CCSD(T) with measured sublimation enthalpies and rev-vdW-DF2's formation energy of the solid gives TaF5(g) + 13/2 Si2H6(g) → TaSi2(s) + 5/4 SiF4(g) + 39/4 SiH4(g) a ΔHr at 298 K of -4.72 eV.

ωB97M(2) with measured sublimation enthalpies predicts that the reaction Rh(CH2CHCH2)(CO)2(g) + 17/4 O2(g) → Rh(s) + 3 CO2(g) + 2 CO(g) + 5/2 H2O(g) (remark: the same calculation in ωB97M-V missed its lab check) has a ΔHr at 298 K of -18.18 eV.

ωB97M(2) with measured sublimation enthalpies predicts that the reaction Ru(acac)2(CO)2(g) + 6 NH3(g) → Ru(s) + 6 HCN(g) + 6 CO(g) + 13 H2(g) (acac: acetylacetonate) (remark: the same calculation in ωB97M-V missed its lab check) has a ΔHr at 298 K of 16.26 eV.

ωB97M-V with measured sublimation enthalpies predicts that the overall reaction Mo(CH2CHCHCH2)3(g) + 12 HCOOH(g) → Mo(s) + 24 CO(g) + 21 H2(g) (remark: this method missed its lab check) has a ΔHr at 298 K of 16.58 eV.

ωB97M-V with measured sublimation enthalpies and rev-vdW-DF2's formation energy of the solid predicts that the reaction 3 Rh(CH2CHCH2)3(g) + 8 SiH2I2(g) → Rh3Si4(s) + 4 SiI4(g) + 9 CH3CHCH2(g) + 7/2 H2(g) (remark: this method missed its lab check) has a ΔHr at 298 K of -12.88 eV.

ωB97M(2) with measured sublimation enthalpies and rev-vdW-DF2's formation energy of the solid predicts that the reaction 2 Ni(tmeda)Cl2(g) + SiHCl3(g) + 3 H2(g) → Ni2Si(s) + 2 tmeda(g) + 7 HCl(g) (tmeda: tetramethylethylenediamine) (remark: the same calculation in ωB97M-V missed its lab check) has a ΔHr at 298 K of 3.47 eV.

ωB97M-V with measured sublimation enthalpies and rev-vdW-DF2's formation energy of the solid predicts that the reaction Al(CH3CH(CH2)CH3)3(g) + RuO4(g) → RuAl(s) + 3/2 CH3CH(CH3)CH3(g) + 3/2 CH3C(CH2)CH3(g) + 2 O2(g) (remark: this method missed its lab check) has a ΔHr at 298 K of -0.90 eV.

ωB97M-V with measured sublimation enthalpies and rev-vdW-DF2's formation energy of the solid predicts that the reaction Sc(N(CH3)2)3(g) + 3/2 [AlI3]2(g) + 3 H2(g) → Al3Sc(s) + 3 HCN(g) + 3 CH4(g) + 9 HI(g) (remark: this method missed its lab check) has a ΔHr at 298 K of 11.61 eV.

CCSD(T) with measured sublimation enthalpies and rev-vdW-DF2's formation energy of the solid gives the reaction Ir(EtCp)(cod)(g) + AlI3(g) + 9/2 H2(g) → IrAl(s) + 15/2 C2H4(g) + 3/2 I2(g) (cod: 1,5-cyclooctadiene) a ΔHr at 298 K of 3.90 eV.

ωB97M-V with measured sublimation enthalpies and rev-vdW-DF2's formation energy of the solid gives the reaction 3 Ir(Me-amd)(CO)2(g) + 5/3 Si3H8(g) → Ir3Si5(s) + 3 CH3CHNCH3(g) + 3 HCN(g) + 6 CO(g) + 49/6 H2(g) (Me-amd: N,N'-dimethylacetamidinate) (remark: this method missed its lab check) a ΔHr at 298 K of -0.18 eV.

ωB97M-V with measured sublimation enthalpies and rev-vdW-DF2's formation energy of the solid predicts that the reaction 2 Ru(dmbd)(CO)3(g) + 3/2 Si2H6(g) → Ru2Si3(s) + 6 C2H2(g) + 6 CO(g) + 17/2 H2(g) (dmbd: 2,3-dimethylbutadiene) (remark: this method missed its lab check) has a ΔHr at 298 K of 12.85 eV.

ωB97M(2) with measured sublimation enthalpies and rev-vdW-DF2's formation energy of the solid gives the reaction Ni(dmap)2(g) + 2 SiH3CH3(g) → NiSi2(s) + 2 CH3CHCHN(CH3)CH3(g) + 2 CO(g) + 7 H2(g) (dmap: 1-dimethylamino-2-propoxide) (remark: the same calculation in ωB97M-V missed its lab check) a ΔHr at 298 K of 3.59 eV.